SCAN predicts that tetragonal Ba2TiNbO6 [P4/mmm, tetragonal] (keeping the Sr2TiNbO6 lattice) (remark: doubtful: the k-mesh, or the interpolation on it, may be too coarse) has a DOS near EF (about ±0.2 eV) of 0.186 states/eV per atom.

MEAM (force field) gives trigonal MnNi4Co5 [P3m1, trigonal] (-1.5% uniaxial deformation along [1-100]) an elastic strain energy of 1.910 meV per atom and a tension-positive uniaxial stress of -3.689 GPa.